Calculated properties

amorphous indium gallium zinc oxide with an atomic ratio of In:Ga:Zn = 2:3:1, O atom (bonded to 2 In and 2 Ga; 2.44 Å from the defect) at an O vacancy holding one H (charge +1; as H on metal; the missing O was bonded to 2 In and 2 Ga; nearest metals Ga at 1.9 Å, Ga at 2.4 Å, In at 2.4 Å, In at 2.8 Å and In at 3.4 Å)
functional: r2SCAN meta-GGA
remark: not checked against measurements; a learned potential made the glass; without the cell's charged background, about 0.2 eV higher per unit of positive charge; with the core hole its sign may differ
initial-state O 1s core-level binding energy shift relative to the O average in the defect-free film: 0.64 eV
O 1s binding energy shift in the initial-state approximation, relative to the same atom without the defect: 0.18 eV

ordered AlSb0.5As0.5 (P-4m2, no. 115), antimony-site iodine, ordered compound, μ_i set to the pure elements
functional: r²SCAN+rVV10 with HSE06 band edges
remark: not checked against measurements
energy of defect formation with the Fermi level at the gap centre: 1.04 eV
ground-state defect charge for E_F − E_V = E_g/2: 2 e

aqueous-phase rupture of the Si-H bond of Si(OSiH3)2(SiH3)-H (Si native oxide cluster) by OH⁻ accompanied by N(CH3)4⁺, microsolvated by 3 additional H2O, c(preassociated etchant) = 1 mol/L, associative path
functional: PBE0-D3(BJ)/SMD//B3LYP-D4
remark: this method missed its lab check
free energy of the pre-reaction complex with respect to the isolated reactants at 25 °C: 26.8 kJ mol⁻¹
G_rel of the Si–O bond-forming, H-transfer transition state TS1 (25 °C, zero at separated reactants): 35.0 kJ mol⁻¹
ΔG for forming the first intermediate, an adduct, from the separate reactants at 25 °C: -6.8 kJ mol⁻¹
ΔG‡(TS2) with respect to the separated reactants for Si–H bond scission at 25 °C: 13.5 kJ mol⁻¹
Gibbs energy of the 2nd intermediate with respect to the infinitely separated reactants at 25 °C (bond ruptured, new group attached to the centre): 0.5 kJ mol⁻¹
product-complex free energy at 25 °C, referenced to the free reactants: -103.2 kJ mol⁻¹

gaseous WH2F2, name: difluorodihydridotungsten
functional: G0W0@ωB97X-D3(BJ)//ωB97X-D3(BJ)
remark: not checked against measurements; a ground state's spin is unsure
IE of occupied level 1, numbered from the top with degenerate levels merged: 8.6 eV
IE of occupied level 2, numbered from the top with degenerate levels merged: 9.3 eV
IE of occupied level 3, numbered from the top with degenerate levels merged: 12.2 eV
IE of occupied level 4, numbered from the top with degenerate levels merged: 12.6 eV
IE of occupied level 5, numbered from the top with degenerate levels merged: 12.7 eV
IE of occupied level 6, numbered from the top with degenerate levels merged: 13.2 eV

α-quartz SiO2(0001) with 9.7 geminal silanols per nm², etch step (*O)SiF3 + CH3F(g) → *OCH3 + SiF4(g) (CH3F breaking the last Si-O back bond; once the site has reacted with 1 HF), 1.44 nm² cell
functional: HSE06-D3(BJ)//r²SCAN+rVV10
remark: not checked against measurements; a better way to the gas may need less; other bonds change too
E_des of the gaseous product: 0.26 eV

wurtzite gallium nitride, indium–vacancy defect pair (In_Ga–V_Ga), charge -2, spin 1/2, about Cs symmetry, nucleus: Ga with 4 N at 1.90 to 1.97 Å, 1.9 Å from the atom with the most spin, mean of 2 alike
functional: DD-PBE0 on HSE06 geometries
⁶⁹Ga quadrupole coupling constant: 16.6 MHz
atomic spin population (Voronoi partitioning): -0.004 electrons

bare Ta(110), ordered monolayer of the phosphonic acid C6H6F9O3P (R-PO(OH)2 → RPO3H* + ½ H2, R = 1H,1H,2H,2H-perfluorohexyl), 2.61 molecules per nm², 1 per cell
functional: optB88-vdW on rev-vdW-DF2 geometries
remark: this kind of calculation missed its lab check; such changes were mostly too negative; noisy by about 0.05 eV
coating-induced work function change: -0.90 eV

amorphous Ga-Zn oxide (Ga:Zn = 1:5), Zn atom (bonded to 4 O; 3.17 Å from the defect) at an O vacancy (charge +2; the missing O was bonded to 1 Ga and 2 Zn; nearest metals Ga at 1.8 Å, Zn at 2.1 Å, Zn at 2.5 Å, Zn at 3.2 Å and Zn at 3.6 Å)
functional: HSE06 on r²SCAN geometries
remark: such values missed their lab check; a learned potential made the glass
C_Q (e²qQ/h) of ⁶⁷Zn: -24.4 MHz